Calculations on NiPtCu6 [#107] ((1,1) superlattice) with PET-OMat-S (machine-learned potential) yield a modulus of rigidity (Hill average) of 56.04 GPa, a Hill-averaged Young's modulus of 150.9 GPa, a highest Γ-point phonon frequency of the simulation cell of 250.1 cm-1, a Voigt-Reuss-Hill Poisson ratio ν_VRH of 0.347, a longitudinal sound velocity vl (polycrystalline) of 4.697 km s⁻¹ and a transverse acoustic velocity vT in polycrystalline form of 2.276 km s⁻¹. With DFT-r2SCAN, we obtain for InBiTeSe [#160] ((1,1) superlattice) a modulus of rigidity (Hill average) of 21.07 GPa, a Hill-averaged Young's modulus of 51.77 GPa, a Voigt-Reuss-Hill Poisson ratio ν_VRH of 0.228, a longitudinal sound velocity vl (polycrystalline) of 2.911 km s⁻¹, a transverse acoustic velocity vT in polycrystalline form of 1.727 km s⁻¹ and a θD from elastic constants of 181.0 K. Calculations on Pb2SeS [#166] ((2,2) superlattice) with DFT-PBEsol yield a modulus of rigidity (Hill average) of 31.61 GPa, a Hill-averaged Young's modulus of 80.01 GPa, a Voigt-Reuss-Hill Poisson ratio ν_VRH of 0.266, a longitudinal sound velocity vl (polycrystalline) of 3.498 km s⁻¹, a transverse acoustic velocity vT in polycrystalline form of 1.976 km s⁻¹ and a θD from elastic constants of 218.3 K. With GFN1-xTB (tight binding), we obtain for InGaP2 [#156] ((2,2) superlattice) a modulus of rigidity (Hill average) of 32.07 GPa, a Hill-averaged Young's modulus of 83.62 GPa, a Voigt-Reuss-Hill Poisson ratio ν_VRH of 0.304, an empirically predicted hardness HV of 4.843 GPa, a longitudinal sound velocity vl (polycrystalline) of 5.180 km s⁻¹ and a transverse acoustic velocity vT in polycrystalline form of 2.751 km s⁻¹. With DFT-PBEsol, we obtain for Mn2CoRhZn4 [#123] ((1,1) superlattice) a modulus of rigidity (Hill average) of 56.34 GPa, a Hill-averaged Young's modulus of 149.9 GPa, a c11 of 184.9 GPa, a c12 of 141.8 GPa, a c13 of 126.9 GPa and a c33 of 171.1 GPa. Calculations on Ni6CuAu [#10] ((1,1) superlattice) with MACE-MPA-0 (machine-learned potential) yield a modulus of rigidity (Hill average) of 74.71 GPa, a Hill-averaged Young's modulus of 196.2 GPa, a Voigt-Reuss-Hill Poisson ratio ν_VRH of 0.313, a longitudinal sound velocity vl (polycrystalline) of 5.093 km s⁻¹, a transverse acoustic velocity vT in polycrystalline form of 2.655 km s⁻¹ and a θD from elastic constants of 386.3 K. With PET-OMAD-S (machine-learned potential), we obtain for MgCdTeSe [#99] ((2,2) superlattice) a modulus of rigidity (Hill average) of 28.82 GPa, a Hill-averaged Young's modulus of 73.67 GPa, a Voigt-Reuss-Hill Poisson ratio ν_VRH of 0.278, a longitudinal sound velocity vl (polycrystalline) of 3.980 km s⁻¹, a transverse acoustic velocity vT in polycrystalline form of 2.206 km s⁻¹ and a θD from elastic constants of 253.4 K. Calculations on HfZrNi2Au2Al2 [#156] ((1,1) superlattice) with PET-OMat-S (machine-learned potential) yield a modulus of rigidity (Hill average) of 56.27 GPa, a Hill-averaged Young's modulus of 148.9 GPa, a highest Γ-point phonon frequency of the simulation cell of 305.4 cm-1, a Voigt-Reuss-Hill Poisson ratio ν_VRH of 0.323, a longitudinal sound velocity vl (polycrystalline) of 4.542 km s⁻¹ and a transverse acoustic velocity vT in polycrystalline form of 2.324 km s⁻¹.